rock-salt TiN (Fm-3m) by vdW-DF-C09 -> electronic density of states near the Fermi level (within about 0.4 eV) 0.399 states/eV per atom
In₂IBr (Amm2), (3,3) superlattice by PBEsol -> CBM effective mass 0.24 m_0
GaScO₃ (R3c) by revPBE (remark: doubtful: it includes the strain energy of another functional's geometry) -> formation energy -2.47 eV per atom
Sb₂SeTe₂, freestanding sheet, two monolayers stacked with a 180° twist, tellurium above antimony by r²SCAN+D3(BJ) (remark: doubtful) -> ionization potential (IP) 5.40 eV
GeSb₂S₄, freestanding sheet, 2L, θ = 180°, S atop S by rev-vdW-DF2 -> bilayer binding energy 0.193 J m-2
Au₂AgNaO₂ (Cmme), (2,2) superlattice by PBEsol (remark: doubtful) -> formation energy -0.39 eV per atom
SnGeSeS (Pm) by rVV10 -> formation energy -0.43 eV per atom
tetragonal TiBaO₃ by GW (G₀W₀@PBE) (remark: doubtful: the step to a band edge, which was taken from another method's bands, may not hold here) -> computed E_g 3.32 eV; vs experimental value: band gap = 3.2 eV (tetragonal, approximate)